Computed values

formula, symmetry, system, method, remark, result, observed
Mg₂Zn₃S₄Se, R3m, -, DFT-PBEsol, -, harmonic mean of the directional hole effective masses 0.410 mₑ, -
HfO2, -, sheet, PW91, -, harmonic mean of the directional hole effective masses 1.628 mₑ; average in-plane Young's modulus Y_2D 160.5 N/m, -
quartz-type GeO₂, -, -, DFT-r2SCAN, doubtful, harmonic mean of the directional hole effective masses 5.001 mₑ, -
2H-SiC, -, -, rSCAN, -, harmonic mean of the directional hole effective masses 0.688 mₑ, "SiC (4H, P63mc): hole mass 1 m_e (density-of-states)"
Pb4SSe2Te, R3m, -0.5% biaxial strain in the (0001) plane, DFT (LDA), -, harmonic mean of the directional hole effective masses 0.115 mₑ, -
3R-ScAgO₂, -, -, DFT-r2SCAN, -, harmonic mean of the directional hole effective masses 0.719 mₑ, -
MoS₂, -, two-dimensional (2D) nanosheet, DFT-PBE, doubtful, harmonic mean of the directional hole effective masses 3.138 mₑ, -
Mo₂S₂SeTe, P3m1, -, DFT (LDA), -, harmonic mean of the directional hole effective masses 1.025 mₑ, -
Al₃B₃N₄As₂, Amm2, -, PBE+D3(BJ), -, harmonic mean of the directional hole effective masses 0.446 mₑ, -
Sn₃HfZr₂O₉, Cmmm, -, DFT-PBE, -, harmonic mean of the directional hole effective masses 0.415 mₑ, -
RbAuSe, Cmcm, +1.6% biaxial strain in the (100) plane, DFT-PBEsol, -, harmonic mean of the directional hole effective masses 0.756 mₑ; strain energy 1.727 meV atom⁻¹; mean in-plane stress σ_∥ (positive = tensile) 0.537 GPa, -
sphalerite-type CdTe, -, -2.4% uniaxial strain along [110], GLLB-SC, -, harmonic mean of the directional hole effective masses 0.202 mₑ, "unstrained CdTe (zincblende, F-43m): hole mass 0.66 m_e (77 K)"
LuTaO₄, P-4m2, -, DFT-r2SCAN, -, harmonic mean of the directional hole effective masses 1.572 mₑ, -
SnSi₂CO₈, P-4m2, -, DFT-PBEsol, doubtful, harmonic mean of the directional hole effective masses 2.110 mₑ, -
LiMoP₂O₈, P2₁/c, -1.5% uniaxial strain along [100], DFT-PBE, doubtful: the gap is so narrow that the bands may be inverted, harmonic mean of the directional hole effective masses 2.494 mₑ, -
LiBiTi2O6, R3, -1% biaxial strain in the (0001) plane, DFT-PBE, doubtful, harmonic mean of the directional hole effective masses 1.982 mₑ, -
MgSn₅O₆, Cm, -, PBE+D3(BJ), -, harmonic mean of the directional hole effective masses 0.875 mₑ, -
YInGaN₃, C2/m, at 3 GPa, DFT-PBEsol, -, harmonic mean of the directional hole effective masses 0.644 mₑ, -
Sr₂TiSnO₆, I4/m, -, DFT-PBE, doubtful, harmonic mean of the directional hole effective masses 1.716 mₑ, -
Ca₂BiTaO₆, I4/m, -, DFT-PBEsol, -, harmonic mean of the directional hole effective masses 0.466 mₑ, -
Ga₂AlSbAs₂, Cm, -, vdW-DF-cx, -, harmonic mean of the directional hole effective masses 0.082 mₑ, -
ordered Sn₀.₅Si₀.₅O₂, P2₁/c, +2.4% biaxial strain in the (001) plane, DFT-PBEsol, -, harmonic mean of the directional hole effective masses 1.480 mₑ; strain energy 12.47 meV atom⁻¹; mean in-plane stress σ_∥ (positive = tensile) 8.411 GPa, -
LiBS₂, P3m1, +2% uniaxial strain along [0001], DFT-PBEsol, -, harmonic mean of the directional hole effective masses 0.879 mₑ, -
Ga2AlBAs4, Pmm2, -, DFT (LDA), doubtful, harmonic mean of the directional hole effective masses 0.762 mₑ, -
InGe₂SbS₅, -, two-dimensional (2D) nanosheet, DFT-r2SCAN, -, harmonic mean of the directional hole effective masses 0.677 mₑ, -
GeSi5N8, Pm, -1% uniaxial strain along [010], GFN1-xTB (tight binding), -, harmonic mean of the directional hole effective masses 1.863 mₑ; strain energy 1.129 meV atom⁻¹; stress along the uniaxial loading direction (positive for tension) -3.162 GPa, -
In2Al5As5Sb2, R3m, -2% biaxial strain in the (0001) plane, DFT-PBE, -, harmonic mean of the directional hole effective masses 0.146 mₑ; strain energy 8.518 meV atom⁻¹; mean in-plane stress σ_∥ (positive = tensile) -2.588 GPa, -
Ge4S3Se5, C2, -2% biaxial strain in the (001) plane, DFT-PBE, doubtful, harmonic mean of the directional hole effective masses 0.576 mₑ, -
defect chalcopyrite ZnGa₂S₄, I-4, -, DFT-PBE, -, harmonic mean of the directional hole effective masses 0.469 mₑ, -
PHF₂, P2₁2₁2₁, -2% biaxial strain in the (001) plane, r2SCAN+D3(BJ), -, harmonic mean of the directional hole effective masses 1.017 mₑ; strain energy 2.065 meV atom⁻¹; mean in-plane stress σ_∥ (positive = tensile) -0.754 GPa, -
Na₂TaNbO₆, Pmm2, at 6 GPa, DFT-PBEsol, doubtful, harmonic mean of the directional hole effective masses 1.573 mₑ, -
NbReS4, -, "sheet, +2.4% biaxial strain in its plane", DFT-r2SCAN, -, harmonic mean of the directional hole effective masses 1.354 mₑ, -